Computed values

Within GGA-PBEsol, AgInCuSn [Pm] (at 3 GPa) is found to have a largest Ag–ligand distance in the first coordination shell of 3.307 Å and a change in cell volume of -3.735 %.
the Ag-Ni-Cu-Al compound AgNiCu2Al4 [Pmmm] (+3% biaxial strain parallel to (001)) was studied in GGA-PBE, where its largest Ag–ligand distance in the first coordination shell equals 3.088 Å and its ε_⊥ (normal to the (001) plane) equals -4.341 %.
Within GGA-PBEsol, the Au-Ag compound Au7Ag [Pmmm] is found to have a largest Ag–ligand distance in the first coordination shell of 2.895 Å.
Within r²SCAN, Ag6GaSb (silver gallium antimonide) [Pmm2] is found to have a largest Ag–ligand distance in the first coordination shell of 3.193 Å.
Within r²SCAN, Ag3Sb [Pmm2] (-1% biaxial strain in the (100) plane) is found to have a largest Ag–ligand distance in the first coordination shell of 3.235 Å and an ε_⊥ (normal to the (100) plane) of 1.440 %.
Within r²SCAN, the Cu-Ag-Ga-Sn compound Cu4Ag2GaSn [Amm2] (-1% biaxial strain parallel to (010)) is found to have a largest Ag–ligand distance in the first coordination shell of 3.196 Å and an ε_⊥ (normal to the (010) plane) of 1.827 %.
RbAgAu6S4 (rubidium silver gold sulfide) [Cm] (uniaxial strain ∥ [010]: -1%) was studied in GGA-PBE, where its largest Ag–ligand distance in the first coordination shell equals 2.861 Å and its strain averaged over the two transverse directions equals 0.235 %.
AgCu4As3S4 [Pm] (+1.5% biaxial strain parallel to (001)) was studied in GGA-PBE, where its largest Ag–ligand distance in the first coordination shell equals 2.801 Å and its ε_⊥ (normal to the (001) plane) equals -1.535 %.
Within GGA-PBEsol, CaAgO2 (calcium silver oxide) [Cmme] (uniaxial strain ∥ [001]: -2.4%) is found to have a largest Ag–ligand distance in the first coordination shell of 2.269 Å and a strain averaged over the two transverse directions of 0.635 %.
Rh3AgB4 (rhodium silver boride) [Pmm2] (uniaxial strain ∥ [001]: +1%) was studied in GGA-PBE, where its largest Ag–ligand distance in the first coordination shell equals 2.401 Å.
Within GGA-PBE, Ag2CuSn [Pmm2] (at 5 GPa) is found to have a largest Ag–ligand distance in the first coordination shell of 2.981 Å and a change in cell volume of -4.970 %.
Within GGA-PBE, the Li-Cd-Ag-Sn compound Li5CdAg6Sn4 [Fmm2] (uniaxial strain ∥ [001]: -2%) is found to have a largest Ag–ligand distance in the first coordination shell of 3.083 Å and a strain averaged over the two transverse directions of 0.670 %.
alpha-silver antimony sulfide [C2/c] (uniaxial strain ∥ [001]: -0.75%) was studied in r²SCAN, where its largest Ag–ligand distance in the first coordination shell equals 2.630 Å and its strain averaged over the two transverse directions equals 0.282 %.
AgTlTe (silver thallium telluride) [Pnma] (-0.8% biaxial strain parallel to (001)) was studied in GGA-PBE, where its largest Ag–ligand distance in the first coordination shell equals 3.663 Å and its ε_⊥ (normal to the (001) plane) equals 1.190 %.
Within GGA-PBE, Ag11CuSn4 [Pm] (-2% biaxial strain in the (001) plane) is found to have a largest Ag–ligand distance in the first coordination shell of 3.223 Å and an ε_⊥ (normal to the (001) plane) of 2.812 %.
Within rev-vdW-DF2, Ag2HfMoF12 (silver hafnium molybdenum fluoride) [Cmmm] is found to have a largest Ag–ligand distance in the first coordination shell of 2.474 Å.